Computed values

Q: What does rVV10 give for rhombohedral YInSe3 (space group R3m)?
A: The elastic constant C13 is 20.22 GPa, the elastic constant C33 is 52.69 GPa, the elastic constant C44 is 12.93 GPa and the Poisson's ratio (Hill average) is 0.295.

Q: What does DFT-PBEsol give for trigonal NbFe3Ga2 (space group P-3m1)?
A: The elastic constant C13 is 130.0 GPa, the elastic constant C33 is 397.7 GPa, the elastic constant C44 is 94.57 GPa, the largest spin moment on one atom is 0.767 μB, the Poisson's ratio (Hill average) is 0.291 and the longitudinal speed of sound in a polycrystal is 6.310 km/s.

Task: estimate the DFT-PBEsol result for tetragonal V2CrCo (space group P4/mmm).
Answer: elastic constant C13 152.1 GPa, elastic constant C33 392.2 GPa, elastic constant C44 63.15 GPa, largest spin moment on one atom 0.748 μB, Poisson's ratio (Hill average) 0.346 and longitudinal speed of sound in a polycrystal 6.716 km/s

Q: What does DFT-PBEsol give for tetragonal CoAgAl (space group I4mm)?
A: The elastic constant C13 is 126.2 GPa, the elastic constant C33 is 174.0 GPa, the elastic constant C44 is 87.32 GPa, the Poisson's ratio (Hill average) is 0.310, the longitudinal speed of sound in a polycrystal is 5.409 km/s and the transverse speed of sound in a polycrystal is 2.835 km/s.